Simulation summary

Q: What does r2SCAN+rVV10 with HSE06 band edges give for Cu(100) deposited on XeIF₇(001) (remark: this method failed a lab check: a barrier's change between two metals on one substrate)?
A: The electron Schottky barrier is 1.30 eV and the hole Schottky barrier is 3.39 eV.

Task: estimate the r2SCAN+rVV10 with HSE06 band edges result for P-3m1 PtSe2(0001) on Pmn21 Cu3PSe4(010) (remark: this method failed a lab check: a barrier's change between two metals on one substrate).
Answer: electron Schottky barrier 0.581 eV and hole Schottky barrier 0.491 eV

Task: estimate the r2SCAN+rVV10 with HSE06 band edges result for Ag(110) deposited on Mg₃P₂(110), lattice match 2 (remark: this method failed a lab check: a barrier's change between two metals on one substrate).
Answer: electron Schottky barrier 0.648 eV and hole Schottky barrier 1.58 eV

Task: estimate the r2SCAN+rVV10 with HSE06 band edges result for I41md NbP(101) on Pm-3m RbGeI3(110) (remark: this method failed a lab check: a barrier's change between two metals on one substrate).
Answer: electron Schottky barrier 1.14 eV and hole Schottky barrier -0.782 eV

Task: estimate the r2SCAN+rVV10 with HSE06 band edges result for Hf(0001) deposited on Be₂C(111) (remark: this method failed a lab check: a barrier's change between two metals on one substrate).
Answer: electron Schottky barrier 1.34 eV and hole Schottky barrier 0.570 eV

Q: What does r2SCAN+rVV10 with HSE06 band edges give for Rh(100) deposited on KMnF₃(100) (remark: this method failed a lab check: a barrier's change between two metals on one substrate)?
A: The electron Schottky barrier is 3.47 eV and the hole Schottky barrier is 1.60 eV.

Q: What does r2SCAN+rVV10 with HSE06 band edges give for In(101) deposited on CuGaO₂(112̄0) (remark: this method failed a lab check: a barrier's change between two metals on one substrate)?
A: The electron Schottky barrier is 0.826 eV and the hole Schottky barrier is 1.61 eV.

Task: estimate the r2SCAN+rVV10 with HSE06 band edges result for Hf₃Al₃C₅(0001) deposited on hexagonal CdS(101̄0) (remark: this method failed a lab check: a barrier's change between two metals on one substrate).
Answer: electron Schottky barrier 0.0654 eV and hole Schottky barrier 2.13 eV

Task: estimate the r2SCAN+rVV10 with HSE06 band edges result for Fm-3m Ir(110) on Cmc21 ZrGeTe4(010) (remark: this method failed a lab check: a barrier's change between two metals on one substrate).
Answer: electron Schottky barrier 0.231 eV and hole Schottky barrier 0.407 eV

Q: What does r2SCAN+rVV10 with HSE06 band edges give for Tl(101̄1) deposited on Na₄OI₂(001) (remark: this method failed a lab check: a barrier's change between two metals on one substrate)?
A: The electron Schottky barrier is 1.70 eV and the hole Schottky barrier is 2.02 eV.

Q: What does r2SCAN+rVV10 with HSE06 band edges give for the Al₂O₃(100) (β-gallia type)/TiAl(101) interface?
A: The electron Schottky barrier is 2.36 eV.

Q: What does r2SCAN+rVV10 with HSE06 band edges give for Ti₂AlC(0001) deposited on RbSmO₂(0001) (remark: this method failed a lab check: a barrier's change between two metals on one substrate; 4f levels left out)?
A: The electron Schottky barrier is 4.20 eV and the hole Schottky barrier is 0.685 eV.

Q: What does r2SCAN with HSE06 band edges give for ScGe/Ge(111)?
A: The electron Schottky barrier is 0.543 eV and the hole Schottky barrier is 0.110 eV.

Q: What does r2SCAN+rVV10 with HSE06 band edges give for Au(100) deposited on ZnGa₂O₄(110), lattice match 4 (remark: this method failed a lab check: a barrier's change between two metals on one substrate)?
A: The electron Schottky barrier is 1.03 eV and the hole Schottky barrier is 3.39 eV.

Q: What does r2SCAN+rVV10 with HSE06 band edges give for monolayer WSSe (S side down) on Ru(10-10) (remark: this method failed a lab check: a barrier's change between two contacts, against spectra)?
A: The electron Schottky barrier is 0.684 eV and the hole Schottky barrier is 1.25 eV.

Task: estimate the r2SCAN+rVV10 with HSE06 band edges result for P63/mcm Zr5Ge3(10-10) on F-43m ScPtSb(110) (remark: this method failed a lab check: a barrier's change between two metals on one substrate).
Answer: electron Schottky barrier 0.911 eV and hole Schottky barrier -0.134 eV